First-principles data

| formula | symmetry | functional | average volume per atom [A^3/atom] |
|---|---|---|---|
| SrMgIn₃ | I4̄m2 | MACE-MPA-0 (machine-learned potential) | 28.7 |